- charge-compensated Al/Ga co-doped polar orthorhombic ZrO2 (Pca2_1) with Al on 6.25% and Ga on 6.25% of cation sites and vacancies on 3.12% of O sites, stress-free, Zr28Al2Ga2O62 SQS supercell, one configuration: DFT-HSE06 (remark: not checked against measurements; the polar phase is strongly distorted) a-axis lattice parameter 5.269 Å, b lattice parameter 5.030 Å, c lattice parameter 5.068 Å
- surface step Si2H6* + Br* ⟶ SiH3SiH2* + HBr* on TaSi2(10-12) terminated by Si: harmonic transition-state theory on optB88-vdW//rev-vdW-DF2 (remark: the same calculation in rev-vdW-DF2 missed its lab check on barriers) log10 of the site-normalized backward rate constant in s⁻¹ at unit coverages, 300 °C 11.5
- asymmetric Σ3 (441)//(225) tilt boundary about [1-10] in BCC Ta: RPBE (remark: the same calculation in r2SCAN missed its lab check; a lower structure may exist; may depend on the cell's size) σ_GB (grain boundary energy) 1.112 J m⁻²
- alpha-germanium selenide, F at the Se position, each chemical potential set to the energy per atom of the pure element: r2SCAN+rVV10 with HSE06 band edges (remark: not checked against measurements) defect formation enthalpy with the Fermi energy at midgap -1.45 eV, lowest-formation-energy charge state at midgap 1 e
- electron-induced dipolar dissociation of gaseous TaH2Cl into Cl⁻ and TaH2⁺: ωB97M-V//ωB97X-D3(BJ) (remark: not checked against measurements) reaction threshold energy from thermochemistry at 0 K 9.03 eV
- reaction Ru(CH2CHCHCH2)(PhEt)* → Ru(CH2CHCHCH)(PhEt)* + H* on Ru(10-11), PhEt: ethylbenzene: rev-vdW-DF2 (remark: this method puts whole depositions too far uphill) energy of reaction with all species adsorbed separately -0.06 eV
- amorphous In-Ga-Zn oxide (In:Ga:Zn = 1:1:2), O atom (bonded to 1 In and 3 Zn; 2.68 Å from the defect) at interstitial H (charge -1; as H on metal; nearest metals Ga at 1.6 Å, Zn at 2.1 Å, Zn at 3.0 Å, In at 3.2 Å and Zn at 3.3 Å): DFT-r2SCAN (remark: not checked against measurements; a learned potential made the glass; usually not the lowest form at this charge; includes a lasting rearrangement of the glass; without the cell's charged background, about 0.2 eV higher per unit of positive charge; with the core hole its sign may differ) initial-state O 1s binding energy relative to the average for oxygen in the defect-free film 0.14 eV, defect-induced initial-state shift in the O 1s binding energy of the same atom -0.21 eV
- InGaZnO4 (amorphous, quench rate = 3 K/ps), O atom (neighbours Ga at 1.82 Å (which has 4 O), Ga at 1.88 Å (4 O), In at 2.22 Å (6 O); 1.54 Å from the defect) at an O vacancy holding one H (charge +1; as H on metal; the missing O was bonded to 2 Ga and 1 Zn; nearest metals Ga at 1.8 Å, Ga at 2.0 Å, Zn at 2.7 Å, Zn at 2.9 Å and Zn at 3.2 Å): LAK on r2SCAN geometries (remark: such values missed their lab check; a learned potential made the glass) ¹⁷O quadrupole coupling C_Q (eQV_zz/h) 3.33 MHz, quadrupole asymmetry parameter η 0.45
- saddle point for the gas-phase PtCl2(CO)2 + HI → PtClI(CO)2 + HCl protonolysis reaction, S = 0 pathway: ωB97X-D3(BJ) r_Pt–Cl (breaking bond) 2.48 Å, Mayer bond order of the breaking Pt–Cl bond 0.50, r_H–I (breaking bond) 1.91 Å, Mayer bond order of the breaking H–I bond 0.47, r(Pt–I) for the bond being formed 2.93 Å, Mayer's bond order for the nascent platinum-iodine bond 0.35
- gaseous NiMe⁺, triplet, cation of: methylnickel: ωB97X-D3(BJ) ZPVE 0.940 eV, lowest harmonic wavenumber ν̃_min 511 1/cm, maximum harmonic wavenumber ν̃_max 3186 1/cm
- wurtzite AlN with 16.7% Mg and 16.7% Zr on the cation sublattice, (0001) film, in-plane biaxial strain -1%, a single quasi-random Al32Mg8Zr8N48 configuration: DFT-r2SCAN (remark: the same calculation in r2SCAN+rVV10 missed its lab check) ε_∞ perpendicular to c 4.90, electronic dielectric constant along [0001] 5.11
- wurtzite AlN with Gd on 33.3% of the cation sites, (0001) film at +2% biaxial strain, one quasi-random Al32Gd16N48 cell, uniform polarization reversal through the layered hexagonal structure: HSE06 on r2SCAN+rVV10 geometries (remark: not checked against measurements) ferroelectric switching barrier 277.3 meV per formula unit
- H2S adsorbed on bare C54-TiSi2(001), coverage 0.64 per nm², intact: RPA@PBEsol//r2SCAN+rVV10 (remark: not checked against measurements; the thin slab distorts; the surface is metastable, as it has a lower form; at best metastable, as a reacted form is lower in r2SCAN+rVV10) adsorption energy (negative if bound) -0.74 eV
- aqueous cleavage of the Si-O bond of Si(CH3)3-OSi(OH)3 (a cluster model of a silylated oxide or low-k film) by F⁻, microsolvated by 3 extra waters, 1 mol/L etchant, associative route: LC-ωPBE-D3(BJ)/SMD//B3LYP-D4 (remark: this method missed its lab check) activation free energy at 25 °C (largest rise from the reactants or any earlier minimum) 101.1 kJ mol⁻¹, decadic logarithm of the Eyring–Polanyi rate per bond in s⁻¹ at 25 °C with etchant at 1 mol dm⁻³ -4.9
- (101) face of α-cristobalite (SiO2) bearing 4.9 single silanols (≡Si–OH) per square nanometre, reaction O-SiH(NMe2)2* + NH2 → O-SiH(NMe2)(NMeCH2)* + NH3 (hydrogen abstraction by a radical; following O-H* + SiH(NMe2)3 → O-SiH(NMe2)2* + HNMe2; the grafted Si is bonded to one O of the surface), calculated in a cell of 1.63 square nanometers: r2SCAN+rVV10 saddle-point distance R(N···H) of the bond formed in the reaction 1.48 Å, TS bond length of the scissile C-H bond 1.21 Å, lower bound for the imaginary frequency ν‡ at the saddle point 457 1/cm
- asymmetric 51.7° grain boundary (6 -8 5)/(2 0 -1) (Σ25) in CsCl-type RuAl: LAK + Landauer transport (remark: the same calculation in r2SCAN missed its lab check on pure metals' clean boundaries; a form of nearly equal energy has another resistance) specific resistance 1.51 fΩ m², ⟨R⟩ for electrons impinging from the (6 -8 5) grain 67.8 %, ⟨R⟩ for electrons impinging from the (2 0 -1) grain 66.7 %, G/A (Landauer) 0.4443 ×10¹⁵ S/m²